tetragonal SrMgAu₂ (P4/mmm) was studied in HSE06, where its wavenumber of the lowest-lying optical phonon at the Brillouin zone centre (negative if imaginary) equals 53.21 cm^-1.
cubic NaAg₃TiSe₄ (P-43m) was studied in HISS, where its calculated minimum direct energy gap equals 2.857 eV.